We ran DFT-HSE06 on the (110) surface plane of Fr2 Se3 (space group Cmc21) (slab thickness = 13.0 Å) and found that its valence band maximum below the vacuum level is 4.2 eV. We ran AM05 on the (110) surface plane of Mg3 Ni4 Ti1 (space group P4/mmm) (slab thickness = 10.5 Å) and found that its N(E) within ~0.2 eV of E_F is 0.682 states/eV per atom. When F_i× in Hf4 Se10 Ta1 (space group P-3m1) (supercell size: 45 atoms) is calculated with r2SCAN+D3(BJ), the N(E) within ~0.4 eV of E_F is 0.218 states/eV per atom. When C2 Cl1 N2 Ni1 Rb1 (space group I4/mmm) is calculated with PBEsol+U, the calculated widest band gap in the vicinity of the Fermi level is 2.831 eV and the calculated E_LUMO − E_HOMO is 2.831 eV.